{"compound": "tetragonal CuPd3Zn2", "space_group": "P4/mmm", "method": "MACE-MPA-0 (machine-learned potential)", "remark": "doubtful: the cell is unstable against strain in DFT", "Voigt–Reuss–Hill shear modulus [GPa]": 35.34, "polycrystalline Young's modulus (Hill) [GPa]": 97.65, "elastic stiffness constant C11 [GPa]": 149.2, "elastic stiffness constant C12 [GPa]": 130.2, "elastic stiffness constant C13 [GPa]": 132.4, "elastic stiffness constant C33 [GPa]": 147.9}
{"compound": "monoclinic Se2SnZn", "space_group": "Cm", "method": "DFT-HSE06", "calculated electronic band gap [eV]": 1.6}
{"compound": "MgInAlSe4", "space_group": "I-4", "method": "DFT-PBEsol", "remark": "doubtful", "reciprocal of the direction-averaged inverse hole effective mass [m0]": 1.305}
{"compound": "orthorhombic MgScZr4", "space_group": "Cmmm", "method": "DFT-HSE06", "formation energy [eV per atom]": 0.1}
{"compound": "MgGeO3", "space_group": "Pmma", "method": "r2SCAN+D3(BJ)", "reciprocal of the direction-averaged inverse hole effective mass [m0]": 2.697}
{"compound": "RbNaMgO2", "space_group": "C2/c", "method": "DFT-PBEsol", "lowest optical-branch frequency at the BZ center (negative for an imaginary mode) [cm^-1]": 53.68, "mean clamped-ion dielectric constant": 3.103, "long-wavelength index of refraction (isotropic average)": 1.762}
{"compound": "SiC", "space_group": "Imm2", "system": "at 15 GPa", "method": "DFT-HSE06", "calculated Eg^dir [eV]": 2.470, "measured": "SiC (cubic, F-43m) at ambient pressure: smallest direct gap 6.0 eV (300 K)"}
{"compound": "YIn3GaN5", "space_group": "R3m", "method": "DD-r2SCANH", "calculated Eg^dir [eV]": 1.346}